DFT results

When Ba2Ir2Sn [C2/c, monoclinic] is calculated with r2SCAN meta-GGA, the magnetic moment is 0.0 Bohr magnetons per atom.